Q: What does B3LYP-D4/C-PCM with no outer waters give for [La(SO₄)₂(H₂O)₇]⁻ in aqueous solution (capped square antiprismatic, singlet, ligand bound by 2 sulfuryl O; ligand, in any protonation state: sulfate)?
A: The shortest bond length from La to the ligand's sulfuryl O is 2.528 Å, the longest bond length from La to the ligand's sulfuryl O is 2.553 Å, the shortest La–OH2 bond length is 2.647 Å and the longest La–O(aqua) distance is 2.699 Å.